Computed values

compound & space group & case & theory & computed gap between the highest occupied and lowest unoccupied levels [eV] \\
\hline
Ag$_{2}$HgO$_{4}$ (silver mercury oxide) & I4$_{1}$/a & Cd-on-Ag substitution (CdAg), sublattice concentration 1/8 & rVV10 & 0.074 \\